DFT results

r²SCAN predicts that a Ga atom (neighbours O at 1.84, 1.85 and 1.97 Å; H at 1.56 Å; nearest metal Zn at 3.06 Å; 1.56 Å from the defect) at interstitial H (charge -1; as H on metal; nearest metals Ga at 1.6 Å, Ga at 2.0 Å, Ga at 2.5 Å, Ga at 3.1 Å and Zn at 3.4 Å) in a-Ga-Zn-O (cation ratio Ga:Zn = 2:1) (remark: not checked against measurements; a learned potential made the glass; usually not the lowest form at this charge; without the cell's charged background, about 0.2 eV higher per unit of positive charge; with the core hole its sign may differ) has an initial-state chemical shift of the Ga 1s binding energy from its mean in the defect-free film of 0.43 eV and a change in the atom's initial-state Ga 1s binding energy on introducing the defect of -0.19 eV. r²SCAN predicts that a Ga atom (bonded to 5 O; to 4 O without the defect; 3.43 Å from the defect) at interstitial H (charge -1; as H on metal; nearest metals Ga at 1.6 Å, Ga at 2.5 Å, Zn at 2.7 Å, Ga at 2.8 Å and Zn at 3.0 Å) in a-Ga-Zn-O (cation ratio Ga:Zn = 1:1) (remark: not checked against measurements; a learned potential made the glass; usually not the lowest form at this charge; includes a lasting rearrangement of the glass; without the cell's charged background, about 0.2 eV higher per unit of positive charge; with the core hole its sign may differ) has an initial-state chemical shift of the Ga 1s binding energy from its mean in the defect-free film of -0.37 eV and a change in the atom's initial-state Ga 1s binding energy on introducing the defect of -0.23 eV. r²SCAN gives a Ga atom (bonded to 4 O; 2.73 Å from the defect) at interstitial H (charge -1; as a hydroxyl; nearest metals In at 2.4 Å, Ga at 2.5 Å, Ga at 2.7 Å, In at 2.8 Å and In at 2.8 Å) in amorphous InGaZnO_x (In/Ga/Zn molar ratio 1/4/1) (remark: not checked against measurements; a learned potential made the glass; metals trap two of the electrons, and in HSE06 such forms are almost never as stable as charge +1; includes a lasting rearrangement of the glass; without the cell's charged background, about 0.2 eV higher per unit of positive charge; with the core hole its sign may differ) an initial-state chemical shift of the Ga 1s binding energy from its mean in the defect-free film of 0.09 eV and a change in the atom's initial-state Ga 1s binding energy on introducing the defect of 0.15 eV. r²SCAN gives a Ga atom (bonded to 4 O; 3.43 Å from the defect) at an O vacancy holding one H (charge -1; as H on metal; the missing O was bonded to 2 Ga and 1 Zn; nearest metals Ga at 1.6 Å, Ga at 1.6 Å, Zn at 2.3 Å, Ga at 2.9 Å and Ga at 3.1 Å) in amorphous Ga-Zn oxide (Ga:Zn = 5:1) (remark: not checked against measurements; a learned potential made the glass; metals trap two of the electrons; without the cell's charged background, about 0.2 eV higher per unit of positive charge; with the core hole its sign may differ) an initial-state chemical shift of the Ga 1s binding energy from its mean in the defect-free film of -0.29 eV and a change in the atom's initial-state Ga 1s binding energy on introducing the defect of -0.01 eV. r²SCAN predicts that a Ga atom (bonded to 4 O; 2.54 Å from the defect) at an O vacancy holding one H (charge -1; as H on metal; the missing O was bonded to 1 In and 2 Ga; nearest metals Ga at 1.4 Å, Ga at 1.6 Å, In at 2.4 Å, Ga at 2.8 Å and Ga at 3.4 Å) in a-In-Ga-O (cation ratio In:Ga = 1:5) (remark: not checked against measurements; a learned potential made the glass; metals trap two of the electrons, and in HSE06 such forms are almost never as stable as charge +1; without the cell's charged background, about 0.2 eV higher per unit of positive charge; with the core hole its sign may differ) has an initial-state chemical shift of the Ga 1s binding energy from its mean in the defect-free film of -0.30 eV and a change in the atom's initial-state Ga 1s binding energy on introducing the defect of -0.08 eV.